When Rh2ZrGa (space group I4/mmm) is calculated with DFT-r2SCAN, the number of 4d electrons per rhodium atom in filled states is 8.3, the band center ε_4d − E<sub>F</sub> of occupied Rh states is -3.00 eV, the number of 4d electrons per zirconium atom in filled states is 2.9, the band center ε_4d − E<sub>F</sub> of occupied Zr states is -3.25 eV, the number of 4s electrons per gallium atom in filled states is 1.2 and the band center ε_4s − E<sub>F</sub> of occupied Ga states is -7.32 eV.

When Ba<sub>3</sub>PbF<sub>8</sub> (space group I4/mmm) is calculated with DFT-r2SCAN, the number of 2p electrons per fluorine atom in filled states is 5.8 and the barycentre of the filled part of the F 2p band referenced to the valence band edge E<sub>v</sub> is -1.91 eV.

When BaMg2IrIn (space group P4/mmm) is calculated with DFT-r2SCAN, the number of 5p electrons per indium atom in filled states is 2.9 and the band center ε_5p − E<sub>F</sub> of occupied In states is -2.20 eV.

We ran DFT-r2SCAN on V<sub>5</sub>Mo<sub>4</sub>Rh (space group P4/mmm) and found that its number of 3d electrons per vanadium atom in filled states is 3.8, its band center ε_3d − E<sub>F</sub> of occupied V states is -1.93 eV, its number of 4d electrons per molybdenum atom in filled states is 5.4, its band center ε_4d − E<sub>F</sub> of occupied Mo states is -2.34 eV, its number of 4d electrons per rhodium atom in filled states is 8.3 and its band center ε_4d − E<sub>F</sub> of occupied Rh states is -3.60 eV.

We ran DFT-r2SCAN on Sr<sub>2</sub>Pd<sub>3</sub>AgSb<sub>4</sub> (space group P-4m2) and found that its number of 5p electrons per antimony atom in filled states is 3.8 and its band center ε_5p − E<sub>F</sub> of occupied Sb states is -3.14 eV.

When ordered Ta<sub>0.75</sub>Nb<sub>0.25</sub>C (space group Cmmm) is calculated with DFT-r2SCAN, the number of 5d electrons per tantalum atom in filled states is 3.7, the number of 4d electrons per niobium atom in filled states is 3.9, the number of 2p electrons per carbon atom in filled states is 3.4 and the band center ε_2p − E<sub>F</sub> of occupied C states is -4.91 eV.

When Ba2PdBi3 (space group Pmm2) is calculated with r2SCAN+rVV10, the number of 5p electrons per barium atom in filled states is 6.0, the band center ε_5p − E<sub>F</sub> of occupied Ba states is -13.83 eV, the number of 4d electrons per palladium atom in filled states is 9.5, the band center ε_4d − E<sub>F</sub> of occupied Pd states is -2.49 eV, the number of 6s electrons per bismuth atom in filled states is 1.8 and the band center ε_6s − E<sub>F</sub> of occupied Bi states is -10.62 eV.

We ran DFT-r2SCAN on La<sub>2</sub>ScPt<sub>7</sub>P<sub>3</sub> (space group I-4m2) and found that its number of 5d electrons per lanthanum atom in filled states is 2.1, its band center ε_5d − E<sub>F</sub> of occupied La states is -3.69 eV, its number of 4f electrons per lanthanum atom in filled states is 0.2, its band center ε_4f − E<sub>F</sub> of occupied La states is -2.65 eV, its number of 3d electrons per scandium atom in filled states is 1.8 and its band center ε_3d − E<sub>F</sub> of occupied Sc states is -3.50 eV.

When CsVO2(SeO3) (space group P21) is calculated with DFT-r2SCAN, the number of 2p electrons per oxygen atom in filled states is 4.8 and the barycentre of the filled part of the O 2p band referenced to the valence band edge E<sub>v</sub> is -2.00 eV.

We ran r2SCAN+rVV10 on Ba<sub>3</sub>Zn<sub>2</sub>Bi<sub>4</sub> (space group C2/m) and found that its number of 6p electrons per bismuth atom in filled states is 4.5 and its band center ε_6p − E<sub>F</sub> of occupied Bi states is -1.91 eV.

When Sc<sub>3</sub>TiAl<sub>4</sub> (space group P4/mmm) is calculated with DFT-r2SCAN, the number of 3d electrons per scandium atom in filled states is 2.0, the band center ε_3d − E<sub>F</sub> of occupied Sc states is -1.94 eV, the number of 3d electrons per titanium atom in filled states is 3.0, the band center ε_3d − E<sub>F</sub> of occupied Ti states is -1.64 eV, the number of 3p electrons per aluminum atom in filled states is 2.4 and the band center ε_3p − E<sub>F</sub> of occupied Al states is -2.88 eV.

We ran DFT-r2SCAN on GdAsS (space group Pnma) and found that its number of 3p electrons per sulfur atom in filled states is 4.7 and its band center ε_3p − E<sub>F</sub> of occupied S states is -3.24 eV.

We ran r2SCAN+U on CsK<sub>2</sub>TiF<sub>6</sub> (space group P2<sub>1</sub>/c) and found that its number of 5p electrons per cesium atom in filled states is 5.9, its barycentre of the filled part of the Cs 5p band referenced to the valence band edge E<sub>v</sub> is -9.27 eV, its number of 3p electrons per potassium atom in filled states is 6.0, its barycentre of the filled part of the K 3p band referenced to the valence band edge E<sub>v</sub> is -14.09 eV, its number of 3d electrons per titanium atom in filled states is 1.9 and its barycentre of the filled part of the Ti 3d band referenced to the valence band edge E<sub>v</sub> is -3.60 eV.

We ran DFT-r2SCAN on Sc<sub>6</sub>BiP<sub>4</sub> (space group Cmcm) and found that its number of 3p electrons per phosphorus atom in filled states is 4.1 and its band center ε_3p − E<sub>F</sub> of occupied P states is -3.23 eV.

We ran DFT-r2SCAN on Ni<sub>9</sub>AlSn<sub>2</sub> (space group P4/mmm) and found that its number of 3d electrons per nickel atom in filled states is 8.9, its band center ε_3d − E<sub>F</sub> of occupied Ni states is -1.87 eV, its number of 3p electrons per aluminum atom in filled states is 2.4, its band center ε_3p − E<sub>F</sub> of occupied Al states is -4.27 eV, its number of 5s electrons per tin atom in filled states is 1.5 and its band center ε_5s − E<sub>F</sub> of occupied Sn states is -8.49 eV.

We ran r2SCAN+U on KUGeO5 (space group C2/c) and found that its number of 3p electrons per potassium atom in filled states is 6.0, its barycentre of the filled part of the K 3p band referenced to the valence band edge E<sub>v</sub> is -11.85 eV, its number of 6d electrons per uranium atom in filled states is 1.6, its barycentre of the filled part of the U 6d band referenced to the valence band edge E<sub>v</sub> is -3.83 eV, its number of 5f electrons per uranium atom in filled states is 2.5 and its barycentre of the filled part of the U 5f band referenced to the valence band edge E<sub>v</sub> is -1.50 eV.

When TiCuSiAs (space group P4/nmm) is calculated with DFT-r2SCAN, the number of 3d electrons per titanium atom in filled states is 3.0, the band center ε_3d − E<sub>F</sub> of occupied Ti states is -2.41 eV, the number of 3d electrons per copper atom in filled states is 9.7, the band center ε_3d − E<sub>F</sub> of occupied Cu states is -3.72 eV, the number of 3p electrons per silicon atom in filled states is 2.9 and the band center ε_3p − E<sub>F</sub> of occupied Si states is -4.23 eV.

When K2UTe3O12 (space group R-3m) is calculated with DFT-r2SCAN, the number of 5s electrons per tellurium atom in filled states is 0.8, the band center ε_5s − E<sub>F</sub> of occupied Te states is -11.20 eV, the number of 5p electrons per tellurium atom in filled states is 1.2, the band center ε_5p − E<sub>F</sub> of occupied Te states is -7.88 eV, the number of 2p electrons per oxygen atom in filled states is 4.8 and the band center ε_2p − E<sub>F</sub> of occupied O states is -4.67 eV.

We ran r2SCAN+rVV10 on Ga(NO2)(NO3)4 (space group I-4) and found that its number of 2p electrons per oxygen atom in filled states is 4.3 and its barycentre of the filled part of the O 2p band referenced to the valence band edge E<sub>v</sub> is -3.47 eV.

When K<sub>3</sub>GdTe<sub>2</sub>O<sub>9</sub> (space group P6<sub>3</sub>/mmc) is calculated with DFT-r2SCAN, the number of 5s electrons per tellurium atom in filled states is 0.7, the barycentre of the filled part of the Te 5s band referenced to the valence band edge E<sub>v</sub> is -9.16 eV, the number of 5p electrons per tellurium atom in filled states is 1.3, the barycentre of the filled part of the Te 5p band referenced to the valence band edge E<sub>v</sub> is -5.04 eV, the number of 2p electrons per oxygen atom in filled states is 5.0 and the barycentre of the filled part of the O 2p band referenced to the valence band edge E<sub>v</sub> is -2.08 eV.

When C<sub>20</sub>H<sub>26</sub>O<sub>16</sub>Zn<sub>2</sub> (space group P-1) is calculated with r2SCAN+rVV10, the number of 2p electrons per oxygen atom in filled states is 4.8 and the barycentre of the filled part of the O 2p band referenced to the valence band edge E<sub>v</sub> is -4.17 eV.

We ran r2SCAN+U+rVV10 on VMoO<sub>5</sub> (space group P1) and found that its number of 3d electrons per vanadium atom in filled states is 3.0, its barycentre of the filled part of the V 3d band referenced to the valence band edge E<sub>v</sub> is -3.88 eV, its number of 4d electrons per molybdenum atom in filled states is 3.3, its barycentre of the filled part of the Mo 4d band referenced to the valence band edge E<sub>v</sub> is -5.79 eV, its number of 2p electrons per oxygen atom in filled states is 4.7 and its barycentre of the filled part of the O 2p band referenced to the valence band edge E<sub>v</sub> is -4.20 eV.

When ScCo2GaC (space group Cmcm) is calculated with DFT-r2SCAN, the number of 3d electrons per scandium atom in filled states is 1.8, the band center ε_3d − E<sub>F</sub> of occupied Sc states is -2.61 eV, the number of 3d electrons per cobalt atom in filled states is 7.8, the band center ε_3d − E<sub>F</sub> of occupied Co states is -2.09 eV, the number of 4s electrons per gallium atom in filled states is 1.3 and the band center ε_4s − E<sub>F</sub> of occupied Ga states is -7.24 eV.

We ran DFT-r2SCAN on Mg2Ag3Ga4 (space group C2/m) and found that its number of 4d electrons per silver atom in filled states is 9.8, its band center ε_4d − E<sub>F</sub> of occupied Ag states is -5.52 eV, its number of 4s electrons per gallium atom in filled states is 1.4, its band center ε_4s − E<sub>F</sub> of occupied Ga states is -6.17 eV, its number of 4p electrons per gallium atom in filled states is 2.6 and its band center ε_4p − E<sub>F</sub> of occupied Ga states is -3.59 eV.